First-principles data

[r2SCAN+rVV10, against HSE06's band edges] skutterudite IrSb3, H at an interstitial site (H_i): ionisation energy of the defect's deepest level with respect to the closer band edge = 0.27 eV, depth of the donor charge transition level from the CBM = 0.46 eV, acceptor level above the VBM = 0.27 eV, ΔE_form(H_i, q = +1) at the VBM = 1.28 eV
[r2SCAN+rVV10, against HSE06's band edges] cubic ordered In0.875Al0.125Sb (F-43m, no. 216), H at an interstitial site (H_i): ionisation energy of the defect's deepest level with respect to the closer band edge = 0.27 eV, depth of the donor charge transition level from the CBM = 0.27 eV, acceptor level above the VBM = 0.32 eV, ΔE_form(H_i, q = +1) at the VBM = 1.51 eV
[r2SCAN+rVV10, against HSE06's band edges] AgGaTeS (Cc), P on S's site: ionisation energy of the defect's deepest level with respect to the closer band edge = 0.50 eV, dopant acceptor ionisation energy from the valence-band edge = 0.50 eV
[r2SCAN+rVV10, against HSE06's band edges] Sb2Te3 (R-3m), Co on Sb's site: ionisation energy of the defect's deepest level with respect to the closer band edge = 0.16 eV
[r2SCAN+rVV10, against HSE06's band edges] hexagonal NaNbSe2 (P63/mmc, no. 194), H at an interstitial site (H_i): ionisation energy of the defect's deepest level with respect to the closer band edge = 0.15 eV, depth of the donor charge transition level from the CBM = 0.15 eV, ΔE_form(H_i, q = +1) at the VBM = 0.72 eV
[r2SCAN+rVV10, against HSE06's band edges] cubic ordered In0.25Al0.75Sb (P-43m, no. 215), substitutional Co impurity at the Al site (Co_Al): ionisation energy of the defect's deepest level with respect to the closer band edge = 0.16 eV
[r2SCAN, against HSE06's band edges] orthorhombic Ti2Sn3O10 (Cmm2, no. 35), substitutional Mg impurity at the Sn site (Mg_Sn): ionisation energy of the defect's deepest level with respect to the closer band edge = 0.55 eV
[r2SCAN, against HSE06's band edges] Zn3BeS4 (R3m), P on S's site: ionisation energy of the defect's deepest level with respect to the closer band edge = 1.12 eV, P acceptor level above the valence band maximum = 1.12 eV
[a hydrogen-like model (on r2SCAN+rVV10's band mass)] monoclinic Sc2GeTe4 (C2/m, no. 12), substitutional Be impurity at the Sc site (Be_Sc) (remark: a hydrogen-like estimate): ionisation energy of the defect's deepest level with respect to the closer band edge = 0.00 eV, E_A − E_V for Be = 0.00 eV
[r2SCAN, against HSE06's band edges] trigonal ZrSn2O6 (P-31m, no. 162), Zn at an interstitial site (Zn_i): ionisation energy of the defect's deepest level with respect to the closer band edge = 0.99 eV
[r2SCAN, against HSE06's band edges] Al2SnO5 (Cmcm), interstitial Mg: ionisation energy of the defect's deepest level with respect to the closer band edge = 0.74 eV
[r2SCAN+rVV10, against HSE06's band edges] α-PtO2 (P-3m1, no. 164), substitutional N impurity at the O site (N_O): ionisation energy of the defect's deepest level with respect to the closer band edge = 1.17 eV, depth of the donor charge transition level from the CBM = 2.37 eV, acceptor level above the VBM = 1.80 eV, classical capture barrier = 1.87 eV, peak position of the acceptor luminescence band = 1.50 eV